| Crystal | Case | Method | Remark | Result |
|---|---|---|---|---|
| amorphous GaZnO_x (Ga/Zn = 1/5) | Zn atom (neighbours O at 1.93, 1.94, 2.09 and 2.19 Å; nearest metal Zn at 2.80 Å; 3.3 Å from the defect) at an O vacancy (charge +2; the missing O was bonded to 4 Zn; nearest metals Zn at 2.0 Å, Zn at 2.2 Å, Zn at 2.6 Å, Zn at 2.9 Å and Zn at 3.3 Å) | HSE06 on r²SCAN geometries | such values missed their lab check; a learned potential made the glass; the sign means little, as η is near 1 | ⁶⁷Zn NQCC (C_Q) 32.3 MHz; asymmetry parameter of the nuclear quadrupole interaction 0.99 |
| amorphous InZnO_x (In/Zn = 1/2) | Zn atom (bonded to 4 O at 1.99 to 2.10 Å), non-defective cell, melt-quench realization 4 | DFT (r2SCAN) | such values missed their lab check; a learned potential made the glass | ⁶⁷Zn NQCC (C_Q) 20.7 MHz; asymmetry parameter of the nuclear quadrupole interaction 0.53 |
| amorphous InZnO_x (In/Zn = 1/5) | Zn atom (neighbours O at 1.81, 1.90 and 1.94 Å; nearest metal Zn at 2.70 Å; 2.26 Å from the defect) at interstitial H (charge +1; as a hydroxyl; nearest metals Zn at 2.3 Å, Zn at 2.4 Å, Zn at 2.6 Å, Zn at 2.7 Å and Zn at 2.8 Å) | HSE06 on r²SCAN geometries | such values missed their lab check; a learned potential made the glass; includes a lasting rearrangement of the glass | ⁶⁷Zn NQCC (C_Q) 57.3 MHz; asymmetry parameter of the nuclear quadrupole interaction 0.58 |
| amorphous Ga-Zn oxide (Ga:Zn = 1:2) | Zn atom (bonded to 4 O at 1.85 to 2.09 Å), defect-free, quenched sample 5 | HSE06 on r²SCAN geometries | such values missed their lab check; a learned potential made the glass | ⁶⁷Zn NQCC (C_Q) 27.8 MHz |